Simulation summary

At the r2SCAN level, Mg2MnPd9 [P4/mmm] (remark: metallic, and in good metals electrons carry most of the heat) shows a B/G of 3.29, a longitudinal sound velocity vL of 4.62 km s⁻¹, a speed of sound (transverse waves) of 2.15 km s⁻¹, a mean sound speed of 2.42 km s⁻¹, a θ_Debye of 292 K and a minimum lattice thermal conductivity of 0.81 W/m·K.
At the r2SCAN level, La2Pt3Al4Si2 [Cmmm] shows a ρλ along the worst axis of 31.6 ×10⁻¹⁶ Ω m².
According to HSE06, Ge4Se9 [Pca2_1] has a computed energy gap of 2.3 eV.
At the r2SCAN level, BaPtZnGe2 [I-4m2] shows an imaginary part of the interband dielectric function at 0.5 eV of 48, an imaginary part of the interband dielectric function at 0.75 eV of 30, an imaginary part of the interband dielectric function at 1 eV of 14, an imaginary part of the interband dielectric function at 1.25 eV of 9.2, an imaginary part of the interband dielectric function at 1.5 eV of 10 and an imaginary part of the interband dielectric function at 2 eV of 22.
According to r2SCAN+U, Cr2O8Sr3 [C2] has an elastic modulus c11 of 123 GPa, an elastic modulus c12 of 56.5 GPa, an elastic modulus c13 of 64.9 GPa, an elastic modulus c22 of 125 GPa, an elastic modulus c23 of 64.5 GPa and an elastic modulus c33 of 204 GPa.
According to r2SCAN+U, Y2MgVO6 [P21/c] has a compression modulus of 180 GPa.
At the r2SCAN level, CuGdIn [P-62m] shows a N_5d(EF) of Gd in states/(eV·Gd atom) of 0.71, a N_4f(EF) of Gd in states/(eV·Gd atom) of 0.041, a N_3d(EF) of Cu in states/(eV·Cu atom) of 0.079, a N_5s(EF) of In in states/(eV·In atom) of 0.020 and a N_5p(EF) of In in states/(eV·In atom) of 0.33.
According to r2SCAN, Cu8In2Zn [Immm] has an average QTAIM charge of Cu of -0.12 e, an average QTAIM charge of Zn of 0.22 e and an average QTAIM charge of In of 0.36 e.
According to r2SCAN, In4RuSr [Pmma] has a Ru quadrupolar coupling magnitude of 22.6 MHz and a highest-frequency Ru NQR line of 6.06 MHz.
According to r2SCAN+rVV10, RbLuMgSe3 [Cmcm] has an a-axis hole effective mass of 0.49 m0, a hole effective mass along b of 2.2 m0 and an effective mass of holes in the c direction of 2.6 m0.
At the r2SCAN level, CuH6O14Pb4S2 [P-1] shows a shear elastic modulus of 16.8 GPa, a Young's modulus E of 44.7 GPa, a Poisson ratio of 0.33, a crystallographic density Dx of 5.96 g/cm³, a bulk modulus of 43.4 GPa and a universal elastic anisotropy index of 1.1. Experiment gives CuH6O14Pb4S2 (P-1) a density of 5.98 g/cm³ (chenite).
According to HSE06, Cs4TlMn3Br12 [Im-3m] has a computed energy gap of 0.5 eV.
At the r2SCAN+U+rVV10 level, Cs2RbFeCl6 [Fm-3m] shows a density of states effective mass for electrons of 24 m0, an effective density of states in the conduction band at 300 K of 2.9e+21 cm⁻³, a separation between the lowest conduction band and the next one of the same spin of 0.00 eV, a hole effective mass mh* of 7.1 m0, a density-of-states mass md* for holes of 15 m0 and a hole effective density of states (Nv) at 300 K of 1.5e+21 cm⁻³.
According to r2SCAN, Eu3Ge4Ir4 [I-43m] has a N_5d(EF) of Eu in states/(eV·Eu atom) of 0.32, a N_4f(EF) of Eu in states/(eV·Eu atom) of 1.37, a N_5d(EF) of Ir in states/(eV·Ir atom) of 0.45, a N_4s(EF) of Ge in states/(eV·Ge atom) of 0.043 and a N_4p(EF) of Ge in states/(eV·Ge atom) of 0.24.
According to r2SCAN+U, wurtzite MnO [P6_3mc] has an energy above the hull (EAH) of 0.0 meV/atom and a crystallographic density Dx of 4.43 g/cm³. In the lab, MnO (Fm-3m) shows a density of 5.43 g/cm³ (293 K).
At the r2SCAN level, CrZr2Se4 [C2/m] shows a shortest Cr–Se distance of 2.61 angstrom and a shortest Zr–Se distance of 2.69 angstrom.
According to r2SCAN, F5Rb2Y [Pnma] has an average Bader volume of Rb of 24.3 Å^3, an average Bader volume of Y of 12.3 Å^3 and an average Bader volume of F of 16.2 Å^3.
At the r2SCAN+rVV10 level, PtS7Ta2 [C2/m] shows a DOS(EF) of 0.083 per eV per atom.
According to r2SCAN+rVV10, Br6NaRb2Tl3 [C2/m] has an electron effective mass in a direction tilted 3 degrees from the a axis of 0.38 m0, an electron effective mass me* along the b direction of 0.40 m0 and an electron effective mass along a direction 3° from the reciprocal axis c* of 0.68 m0.
According to r2SCAN, SrPt2InSi [P4/nmm] has a DOS(EF) of 0.50 per eV per atom.
At the r2SCAN level, L21 AlCo2Nb shows a Re(ε) at 633 nm of 30 and an Im(ε) at 633 nm of 13.
According to r2SCAN, BMn2Pd6 [Fm-3m] has a volume-specific absorption cross-section σ_abs/V of a small sphere in H₂O (400–700 nm) of 16 μm²/μm³ and a volume-specific absorption cross-section σ_abs/V of a small sphere in H₂O (700–1350 nm) of 4.4 μm²/μm³.
At the r2SCAN level, Ag2Ca2Si [C2/c] shows an unscreened plasma energy of the conduction electrons of 2.13 eV, a lowest principal unscreened plasma frequency of 1.78 eV, a first (lowest) plasmon energy of 11.35 eV, a plasmonic figure of merit −ε′/ε″ at 633 nm of 0.32, a solar absorptance αs (opaque) of 42 % and a daylight transmittance of a 10 nm film of 27 %.
At the r2SCAN level, AgIn2Sr [R3m] shows a plasma frequency of 4.77 eV, a vF,rms of 8.47 ×10⁵ m/s, a product of resistivity and mean free path of 19.2 ×10⁻¹⁶ Ω m², a minimum unscreened plasma frequency of 3.89 eV, a largest principal value of ωp of 5.16 eV and a resistivity–mean free path product along the best axis of 17.5 ×10⁻¹⁶ Ω m².